Computed values

[LAK on r²SCAN geometries] amorphous InGaZnO4, In atom (with a share of the trapped electrons; neighbours O at 2.18, 2.22, 2.25, 2.25 and 2.34 Å; nearest metal In at 3.04 Å; 5.46 Å from the defect) at interstitial H (charge -1; as a hydroxyl; nearest metals Zn at 2.6 Å, Zn at 2.7 Å, In at 2.7 Å, In at 2.9 Å and Zn at 3.4 Å) (remark: such values missed their lab check, which had only other elements; a learned potential made the glass; it may ionize in a larger cell; metals trap two of the electrons, and in HSE06 such forms are almost never as stable as charge +1): quadrupole coupling C_Q of ¹¹⁵In = 162 MHz, field-gradient asymmetry η = 0.35